Calculated properties

r2SCAN run on Ga2Sn4BiAs (I-4) finished: bulk modulus = 46 GPa
PET-OMat-S (machine-learned potential) run on ScAuGa (P-62m) finished: bulk modulus = 100 GPa
PBEsol run on tetragonal Ti2Al3 (I4/mmm, #139) finished: bulk modulus = 100 GPa
PET-OMat-S (machine-learned potential) run on tetragonal Sr3MgIn2 (P4/mmm, #123) (remark: doubtful: it relaxed to a cell whose proportions differ from the given one's by over 8%) finished: bulk modulus = 26 GPa
r2SCAN run on tetragonal Mn2IrPtSn2 (P-4m2, #115) finished: bulk modulus = 121 GPa
PET-OMat-S (machine-learned potential) run on CoNiCu (P4/nmm) finished: bulk modulus = 173 GPa
PBEsol run on hexagonal Mn5Ir (P-62m, #189) finished: bulk modulus = 327 GPa
MACE-MPA-0 (machine-learned potential) run on cubic Hf3TiNi4Si4 (P-43m, #215) finished: bulk modulus = 158 GPa
PBEsol run on monoclinic Ca2AuP (Cm, #8) (remark: doubtful: it relaxed to a cell whose proportions differ from the given one's by over 8%) finished: bulk modulus = 42 GPa
PBEsol run on tetragonal BaHAt (P4/nmm, #129) finished: bulk modulus = 27 GPa
PBEsol run on Ti2Pt2Pd (P4/mbm) finished: bulk modulus = 199 GPa
r2SCAN run on monoclinic Na2MgZrSe4 (P2/m, #10) finished: bulk modulus = 46 GPa
PBEsol run on monoclinic Li2AgAsSe3S (Cm, #8) finished: bulk modulus = 34 GPa
SevenNet-l3i5 (machine-learned potential) run on triclinic AgZnPS3O (P1, #1) finished: bulk modulus = 29 GPa
PET-OMAD-S (machine-learned potential) run on monoclinic Sn2GeTe4 (C2/m, #12) finished: bulk modulus = 41 GPa
EAM (force field) run on tetragonal Fe3CoNi (P4mm, #99) finished: bulk modulus = 134 GPa